{"compound": "a-InGaZnO4 cooled at a rate of 270 × 10¹² K/s", "system": "In atom (bonded to 5 O at 2.13 to 2.21 Å), sample 8, generated by quenching, no defect introduced", "method": "LAK on r²SCAN geometries", "remark": "such values missed their lab check, which had only other elements; a learned potential made the glass; the sign means little, as η is near 1", "indium-115 quadrupolar coupling C_Q [MHz]": 235}
{"compound": "α-cristobalite SiO2(101) slab terminated by single silanols at a coverage of 4.9 nm⁻²", "system": "reaction OH* + aniline → NHPh* + H2O, surface cell area 1.63 nm², p = 10 Pa", "method": "transition-state theory on ωB97M-V//r²SCAN+rVV10", "remark": "r2SCAN+rVV10 missed its lab check on sticking probabilities", "Arrhenius activation energy of the surface reaction starting from the adsorbed state at 250 °C [eV]": 1.71, "log10(k/s⁻¹) from the adsorbed state at 250 °C": -4.8, "log10 of the reverse rate constant in s⁻¹ at 250 °C": 3.8, "log10 of the reactive sticking probability at 250 °C": -15.0}